Al₂Ti₅C₃ MAX phase, Oᵢ×, 40-atom cell, chemical potentials of the pure elements by SevenNet-0 (machine-learned potential) => formation energy -2.7 eV
AgAl (space group P-6m2), neutral Ag vacancy, under +0.8% of biaxial strain in the (0001) plane, 36-atom cell, Ag-rich by MACE-MPA-0 (machine-learned potential) => formation energy 0.5 eV
PbSi₂Ge₃ (space group P3m1, No. 156), Geᵢ×, 24-atom cell, chemical potentials of the pure elements by DFT (r2SCAN) (remark: doubtful: it includes the strain energy of another functional's geometry) => formation energy 1.5 eV
AlGa₄As₅ (space group Cm, No. 8), V_As× (site 5 of 5), 30-atom cell, chemical potentials of the pure elements by DFT-LDA => formation energy 3.5 eV
InGa4AlN6 (space group P3m1), neutral Ga interstitial, 36-atom cell, from the pure elements by DFT (PBE) => formation energy 5.4 eV
zinc-blende gallium bismide (space group F-43m, No. 216), Ga_Bi×, Ga-rich case, periodic cell with 32 atoms by PET-OMAD-S (machine-learned potential) => formation energy 0.7 eV
NbTaLi₂O₆ (space group R3, No. 146), V_Nb×, 40-atom cell, chemical potentials of the pure elements by DFT (PBE) (remark: doubtful: it includes the strain energy of another functional's geometry) => formation energy 17.1 eV
CaMgO₂ (space group R-3m, No. 166), Oᵢ×, 28-atom cell, chemical potentials of the pure elements by DFT (r2SCAN) (remark: doubtful: it includes the strain energy of another functional's geometry) => formation energy 1.8 eV
SnGe (space group P-3m1, No. 164), V_Ge× (next to 1 Ge and 3 Sn), Ge-rich case, periodic cell with 32 atoms by DFT (PBEsol) => formation energy 1.5 eV
Ga₂Nb₃ (space group P4/mbm, No. 127), V_Nb× (4-fold site), Ga-rich case, periodic cell with 30 atoms by DFT (PBEsol) => formation energy 3.0 eV
NiCuPt (space group F-43m, No. 216), V_Pt×, 24-atom cell, chemical potentials of the pure elements by MACE-MPA-0 (machine-learned potential) => formation energy -0.1 eV
PbSiC₂ (space group R3m, No. 160), Pb_Si×, biaxially strained by -1% in the (0001) plane (ordered-cell indices), supercell of 28 atoms, chemical potentials of the pure elements by DFT (PBEsol) (remark: doubtful: it includes the strain energy of another functional's geometry) => formation energy 2.6 eV
MnCd₄S₅ (space group Cm, No. 8), V_S× (site 1 of 5), 30-atom cell, chemical potentials of the pure elements by MACE-MPA-0+D3(BJ) (machine-learned potential) => formation energy 2.7 eV
TiZrGe₂O₈ (space group Immm, No. 71), Ti_Zr×, 48-atom cell, chemical potentials of the pure elements by MACE-MPA-0 (machine-learned potential) => formation energy 0.5 eV
Sn₂Ge₇Si (space group Cm, No. 8), V_Ge× (site 6 of 7), 30-atom cell, chemical potentials of the pure elements by DFT (PBE) (remark: doubtful) => formation energy 2.2 eV
MgCdSn2O6 (space group R3), neutral O interstitial, 40-atom cell, from the pure elements by PBE+D3 (remark: doubtful: it includes the strain energy of another functional's geometry) => formation energy 1.8 eV
spinel cadmium aluminum oxide, Hᵢ×, 28-atom cell, chemical potentials of the pure elements by SevenNet-0+D3(BJ) (machine-learned potential) => formation energy 1.6 eV
Zn₄MgO₅ (space group Cm, No. 8), V_Zn× (site 3 of 4), 30-atom cell, chemical potentials of the pure elements by DFT-LDA (remark: doubtful: it includes the strain energy of another functional's geometry) => formation energy 6.0 eV
GaAl2PAs2 (space group P3m1), neutral Al-on-Ga antisite, 24-atom cell, from the pure elements by DFT (PBEsol) => formation energy -0.2 eV
FeB-type TiSi (space group Pnma), neutral C interstitial, 32-atom cell, Ti-rich by MACE-MPA-0 (machine-learned potential) => formation energy 1.2 eV
ZrCs₂Br₃I₃ (space group R3m, No. 160), V_Zr×, 36-atom cell, chemical potentials of the pure elements by DFT (PBEsol) => formation energy 8.0 eV
rock-salt hafnium(III) nitride, V_Hf×, N-rich case, periodic cell with 32 atoms by PW91 (remark: doubtful: it includes the strain energy of another functional's geometry) => formation energy -1.9 eV
CuAlTi₂ (space group P4/mmm, No. 123), Ti_Cu×, 32-atom cell, chemical potentials of the pure elements by PET-OMat-S (machine-learned potential) => formation energy 0.8 eV
WMoN2 (space group Pmm2), neutral N vacancy (next to 4 Mo and 2 W), 32-atom cell, from the pure elements by DFT (PBEsol) => formation energy 0.4 eV
GaInNAs (space group R3m, No. 160), In_Ga×, 28-atom cell, chemical potentials of the pure elements by PBE+D3 (remark: doubtful: it includes the strain energy of another functional's geometry) => formation energy -0.1 eV
Al₂Sc₃N₅ (space group R-3m, No. 166), V_N× (site 3 of 3), 40-atom cell, chemical potentials of the pure elements by DFT (PBEsol) => formation energy 3.4 eV
CdO (cadmium monoxide) (space group F-43m, No. 216), V_Cd×, O-rich case, periodic cell with 32 atoms by SevenNet-l3i5 (machine-learned potential) => formation energy 2.1 eV
Al₅Ga₂InN₈ (space group P-42m, No. 111), In_Al× (site 2 of 2), 32-atom cell, chemical potentials of the pure elements by PET-MAD-S 1.6 (machine-learned potential) => formation energy 3.8 eV
B1 barium monosulfide, Liᵢ×, Ba-rich case, periodic cell with 32 atoms by DFT (PBEsol) (remark: doubtful: it includes the strain energy of another functional's geometry) => formation energy 0.5 eV
CaCd2Sb2 (space group P-3m1), neutral Cd vacancy, 30-atom cell, from the pure elements by SevenNet-l3i5 (machine-learned potential) => formation energy 0.7 eV
Hg8S3Se3Te2 (space group P3m1), neutral Se-on-S antisite (site 1 of 3), 48-atom cell, from the pure elements by DFT-LDA => formation energy 0.1 eV
AlGaO₃ (space group Cm, No. 8), V_Ga× (6-fold site), 30-atom cell, chemical potentials of the pure elements by RPBE (remark: doubtful: it includes the strain energy of another functional's geometry) => formation energy 8.5 eV